C11H11IN2O2 (space group P-1, triclinic) | r2SCAN+rVV10 | conduction-band effective mass: 6.20 mₑ
GaKO2 (space group Pbca, orthorhombic) | r2SCAN | conduction-band effective mass: 0.40 mₑ
Li2BaGeSe3S (space group Cm) | r2SCAN+rVV10 | conduction-band effective mass: 0.42 mₑ
CuLi3I4 (space group I-42m, tetragonal) | r2SCAN+rVV10 | conduction-band effective mass: 0.33 mₑ
Sm6RuO12 (space group R-3) | r2SCAN | conduction-band effective mass: 6.80 mₑ
PuCsGeTe3 (space group P2_1/m, monoclinic) | r2SCAN+rVV10 | conduction-band effective mass: 0.83 mₑ
TaKSBr4 (space group C2, monoclinic) | r2SCAN+rVV10 | conduction-band effective mass: 1.40 mₑ
Ga2PbO5 (space group Cmcm, orthorhombic) | r2SCAN | conduction-band effective mass: 0.23 mₑ